Computed values

1. Sc4SiTe3 [P2/c]: r2SCAN+rVV10, with independent particles film extinction coefficient at 248 nm 2.00, film RI at 248 nm 2.07